When a near-interface Ge dangling bond with three Ge back-bonds at HfO2/Ge(001) (0.6 Å into the Ge from interface 1, the upper (001) face of Ge against HfO2, total charge +1, reaction: Ge-H + H on an anion → bare Ge + H2) is calculated with r2SCAN (remark: one path at one site in one model; an end point may not be fully relaxed; more than one step, with one saddle converged; the path dips below its end; not checked against measurements), the activation energy for the reverse reaction, Ea,r is 0.05 eV.

We ran harmonic transition-state theory on RPBE//rev-vdW-DF2 on the reaction HfBr4* + SiI3* → HfBr3* + SiBrI3* on HfSi(210) with Si termination (axis convention b < c < a) (remark: an adsorbate has partly split; close to its periodic image, so may depend on the cell's size; only an estimate, as no saddle converged; a reactant or product has no intact minimum) and found that its common logarithm of the rate constant of the forward reaction in s⁻¹ per site, at 200 °C and unit coverages is 2.4, its common logarithm of the rate constant of the forward reaction in s⁻¹ per site, at 300 °C and unit coverages is 4.2 and its common logarithm of the rate constant of the forward reaction in s⁻¹ per site, at 400 °C and unit coverages is 5.5.

We ran r2SCAN on Zn incorporated on the Si sublattice (Zn(Si)) in 3C-SiC (total spin moment of 3 μB in the +1 charge state and 2 μB in the 0 charge state) and found that its ΔQ (+1/0) is 0.81 amu^½ Å and its largest atom displacement on changing charge state, +1/0 is 0.07 Å.

We ran TASK on N_O defect near the interface between amorphous HfO2 and the amorphous InGaZn4O7 beneath it (mixed Ga/In/Zn coordination (1/1/2), 6.5 Å inside a-InGaZn4O7 from interface 2) (remark: one site in one model; a metastable level in HSE06; the glass itself may hold the carrier; includes a wider rearrangement of the stack; not converged with the cell's size; an unsure charge correction; the same calculation in HSE06 missed its lab check) and found that its +4/+3 trap level above the valence band edge of amorphous InGaZn4O7 is 0.62 eV and its +3/+2 trap level above the valence band edge of amorphous InGaZn4O7 is 2.02 eV.

When the L10 TiAl(101) / 7.2 Cl atoms per nm² / L10 TiAl(101) junction (stack given from the bottom upwards, close-packed rows parallel, two leads in alignment) is calculated with LDA + Landauer transport (remark: the same calculation in r2SCAN missed its lab check on sharp joins of pure metals; an idealized interface; its magnetic state is unsure; a lower structure may exist), the area-normalized resistance is 2.40 fΩ m², the mean electron reflectivity is 67.7 % and the areal Landauer conductance is 0.2817 ×10¹⁵ S/m².

We ran RPBE at r2SCAN's lattice on Sc on Hf's site next to Si on Hf's site in HfO2 (Pca21) (charge -2, C1 symmetry) and found that its average distance between the defect Si atom and 3 neighboring O atoms is 1.712 Å.

When one impact of a neutral 50 eV Ar atom on pristine MgO(100) (incident along the normal, on a line that passes 0.62 Å from O at the top and 1.48 Å from Mg at the top, slab at 0 K, at the moment of the greatest force on the projectile) is calculated with r2SCAN (remark: not checked against measurements; one trajectory, not a mean), the E_pot relative to the resting slab plus the isolated projectile is 16.57 eV.

We ran r2SCAN ΔSCF on r2SCAN+rVV10 geometries on a C atom (in C9H15Pt; bonded to H, 2 C and Pt, and to Pt of the surface; one of 2 alike) of the adsorbed product of the step Pt(MeCp)Me3 → C9H15Pt* + H* (Pt(MeCp)Me3 dissociates at a C-H bond of the ring's methyl) on bare Pt(111) surface (areal coverage of 0.94 per square nanometer) (remark: not checked against measurements; the program warned about the relaxation's electronic state; the product may have lower forms) and found that its core-level C 1s binding-energy shift (relative to C bonded to H, 2 C and Pt in gaseous Pt(MeCp)Me3, C-C 1.43 Å, C-Pt 2.33 Å, after adding the adsorbate-free surface's work function) is 0.27 eV, its initial-state part of the C 1s shift (relative to C bonded to H, 2 C and Pt in gaseous Pt(MeCp)Me3, C-C 1.43 Å, C-Pt 2.33 Å, after adding the adsorbate-free surface's work function) is 2.48 eV and its final-state (screening) part of the C 1s shift (relative to C bonded to H, 2 C and Pt in gaseous Pt(MeCp)Me3, C-C 1.43 Å, C-Pt 2.33 Å, after adding the adsorbate-free surface's work function) is -2.21 eV.

We ran r2SCAN+rVV10 on the reaction La(CH3COO)2* + Cl* → La vacancy + LaCl(CH3COO)2(g) at a top La atom (originally bonded to 8 Cl) on (10-10) facet of LaCl3 (lateral cell area of 1.96 nm²) (remark: not checked against measurements) and found that its desorption energy (E_des) of the etch product is 5.06 eV.

We ran harmonic transition-state theory on r2SCAN+rVV10//rev-vdW-DF2 on HI decomposition (HI* → H* + I*) over F-modified Rh(111) with 11.9 F adatoms per nm² (simulation cell of 1.01 nm² in the surface plane) (remark: the same calculation in rev-vdW-DF2 missed its lab check on clean surfaces' barriers; an adsorbed state may be short-lived; no saddle, as the path falls straight to the products; the slab's lower magnetic state isn't used) and found that its log10(k1/s⁻¹), forward step, T = 200 °C is 9.6, its log10(k1/s⁻¹), forward step, T = 300 °C is 10.0 and its log10(k1/s⁻¹), forward step, T = 400 °C is 10.3.

We ran PBEsol on rescaled r2SCAN geometries on cleavage along the (110) plane of cubic BaZrO3 (Pm-3m, cubic) (cubic perovskite, stepped cleavage in a 5.95 × 8.41 Å surface cell) (remark: not checked against measurements) and found that its relaxed W_sep (two-surface total, lowest-energy r2SCAN geometry found) is 2.48 J/m^2.

We ran rev-vdW-DF2 on ring opening of adsorbed cyclo[CCCH2CH2CH(O)CCHCH] to CHCHCCH(O)CH2CH2CC* on Ir(100) (remark: this method missed its lab check) and found that its transition-state energy relative to the adsorbed reactant is 0.76 eV.

We ran r2SCAN+rVV10 on a freestanding (211)-oriented antipolar Pbca ZrO2 thin film with a thickness of 5 cation layers (orientation referred to a 10.1 Å × 5.3 Å × 5.1 Å cell, in-plane strain εxx = εyy = +1.5%, uncovered faces) (remark: not checked against measurements; it may have no barrier to the lower form; only metastable) and found that its in-plane surface stress τ in the direction of the 7.43 Å cell vector (positive in tension) is 3.14 N/m, its tension-positive surface stress at right angles to the cell's 7.43 Å side is 3.40 N/m and its absolute shear surface stress along the 7.43 Å lattice vector is 0.03 N/m.

We ran r2SCAN on an extra Pb atom in organosilicate glass (SiCOH) with CH2 as a quarter of its bridges (total cell charge +1, mean over cells of the lowest-energy site) (remark: the glass is a bond-switching model) and found that its Bader partial charge of lead is 0.86 e and its total magnetisation is 1 μB.

When Cu-for-Al substitution at the Σ5 (210)[001] symmetric tilt grain boundary in RuAl of CsCl type (A = 1.19 nm² per solute) is calculated with RPBE (remark: not checked against measurements), the segregation energy at the most stable site, relative to a substitutional site in bulk RuAl (negative = favorable segregation) is -0.54 eV.

We ran rev-vdW-DF2 on the reaction CH4* → CH3* + H* on Si-terminated PtSi(011) (axes b < a < c) precovered with 3.8 CH3 per nm² (simulation cell of 1.58 nm² in the surface plane) (remark: not checked against measurements) and found that its reaction energy relative to isolated adsorbed species, without coadsorbate interactions is -0.93 eV.